Simulation summary

Within PBEsol, γ-TiCu [P4/nmm] is found to have a lattice constant a of 3.077 Å and a lattice constant c of 5.8389 Å. Experiment gives TiCu (P4/nmm) a = 3.12, c = 5.9 Å (γ, B11).
Within r²SCAN, yttrium-doped wurtzite Al₀.₈₃Sc₀.₁₇N (4.17% of cation sites) (stress-free, one quasi-random Al38Sc8Y2N48 cell) (remark: not checked against measurements) is found to have a lattice constant a of 3.212 Å and a lattice constant c of 5.043 Å.
Within r²SCAN, iron-doped wurtzite AlN (16.7% of cation sites) (stress-free, one quasi-random Al40Fe8N48 cell) (remark: not checked against measurements; an electronic state is unsure) is found to have a lattice constant a of 3.130 Å and a lattice constant c of 5.014 Å.
wurtzite GaN with oxygen substituted on 12.5% of anion sites and a compensating cation-vacancy concentration of 4.17% of cation sites (stress-free, Ga46N42O6 cell) was studied in LDA (remark: not checked against measurements), where its lattice constant a equals 3.152 Å and its lattice constant c equals 5.132 Å.